First-principles data

alpha-Bi₂O₂(SeO₃) [Aem2, no. 39], gap: HSE06, wavelength: 589, thickness: 500 by an independent-particle absorption spectrum with spin-orbit coupling (r2SCAN, with HSE06's shift) → calculated absorption onset relative to the band gap with spin–orbit coupling 0.14 eV, real part of the complex refractive index at 589 nm including spin-orbit effects 2.28, birefringence at 589 nm with SOC 0.098
BaTe₃ [P4̄2₁m, no. 113], gap: HSE06, wavelength: 589, thickness: 500 by an independent-particle absorption spectrum with spin-orbit coupling (r2SCAN, with HSE06's shift) → calculated absorption onset relative to the band gap with spin–orbit coupling 0.25 eV, real part of the complex refractive index at 589 nm including spin-orbit effects 4.20, birefringence at 589 nm with SOC 0.284
Li₂PbHfF₈ [I4̄, no. 82], gap: HSE06, wavelength: 589, thickness: 500 by an independent-particle absorption spectrum with spin-orbit coupling (r2SCAN, with HSE06's shift) → calculated absorption onset relative to the band gap with spin–orbit coupling 0.05 eV, real part of the complex refractive index at 589 nm including spin-orbit effects 1.63, birefringence at 589 nm with SOC 0.013
Bi2WO6 [Aea2], gap: HSE06, wavelength: 589, thickness: 500 by an independent-particle absorption spectrum with spin-orbit coupling (r2SCAN, with HSE06's shift) → calculated absorption onset relative to the band gap with spin–orbit coupling 0.51 eV, real part of the complex refractive index at 589 nm including spin-orbit effects 2.47, birefringence at 589 nm with SOC 0.048
Pb₄La₂O₇ [P1̄, no. 2], gap: HSE06, wavelength: 589, thickness: 500 by an independent-particle absorption spectrum with spin-orbit coupling (r2SCAN, with HSE06's shift) → calculated absorption onset relative to the band gap with spin–orbit coupling 0.04 eV, real part of the complex refractive index at 589 nm including spin-orbit effects 2.32, birefringence at 589 nm with SOC 0.112